Calculated properties

| Crystal | Symmetry | Case | Method | Cell length a [Å] | c [Å] | Density [g/cm3] | Average nearest-neighbor distance [Å] | Shortest Te–neighbor distance in the first coordination shell [Å] | Largest Te–ligand distance in the first coordination shell [Å] |
|---|---|---|---|---|---|---|---|---|---|
| MoTiTe4 | No. 187 | (0001) in-plane biaxial strain of -1.2% | rVV10 | 3.654 | 14.10 | 6.663 | 2.786 | 2.779 | 2.794 |